First-principles data

production of SiH₃⁻ plus Co(CO)₃ by dissociative attachment of a free electron to vapor-phase Co(SiH₃)(CO)₃
functional: B2GP-PLYP-D3(BJ)//ωB97X-D3(BJ)
remark: not checked against measurements; the double hybrid and the other functionals disagree; spin-contaminated
0 K thermochemical threshold energy: 2.89 eV

gas-phase dissociative electron attachment e⁻ + As(vinyl) → As⁻ + C2H3
functional: PBE0-D3(BJ)//ωB97X-D3(BJ)
remark: not checked against measurements
0 K thermochemical threshold energy: 2.13 eV

the gas-phase dissociative electron attachment e⁻ + P(tBu)Cl2 → PCl2 + tBu⁻
functional: B2GP-PLYP-D3(BJ)//ωB97X-D3(BJ)
remark: not checked against measurements
0 K thermochemical threshold energy: 2.87 eV

gas-phase dissociative ionization e⁻ + SnF4(NMe3) → SnF3(NMe3)⁺ + F + 2 e⁻
functional: ωB97M-V//ωB97X-D3(BJ)
remark: not checked against measurements
0 K thermochemical threshold energy: 12.00 eV

the gas-phase ion-pair formation e⁻ + MnOCl2 → MnCl2⁺ + O⁻ + e⁻
functional: CCSD(T)//ωB97X-D3(BJ)
remark: not checked against measurements; some of this molecule's thresholds have a large triples correction; spin-contaminated
0 K thermochemical threshold energy: 11.86 eV

gas-phase dissociative electron attachment e⁻ + RhCp(C2Me2)(CO) → Rh(C2Me2)(CO) + Cp⁻, C2Me2: 2-butyne
functional: B2GP-PLYP-D3(BJ)//ωB97X-D3(BJ)
remark: not checked against measurements
0 K thermochemical threshold energy: 1.94 eV

gas-phase dissociative ionization e⁻ + GeH2(NHMe2) → GeH(NHMe2)⁺ + H + 2 e⁻
functional: r²SCAN-D4//ωB97X-D3(BJ)
remark: not checked against measurements
0 K thermochemical threshold energy: 9.18 eV

reaction ReOCl₃(g) + e⁻ → ReOCl₂⁺(g) + Cl⁻(g) + e⁻
functional: r²SCAN-D4//ωB97X-D3(BJ)
remark: not checked against measurements; a ground state's spin is unsure
0 K thermochemical threshold energy: 8.60 eV